DFT results

## In1 S3 Y1 [Pnma]
DFT-PBEsol results
static permittivity: 26.1